Calculated properties

polar orthorhombic HfO₂ in Pca2₁, Si-vacancy pair (Si_Hf–Va_Hf), lowest-energy state along the hop path by GGA-PBEsol (remark: a rival form or path lies close; not checked against measurements) => relaxation volume (charge -4, Fermi level at the valence band top) 12.9 Å³, relaxation volume (charge -4, Fermi level at the conduction band bottom) 5.6 Å³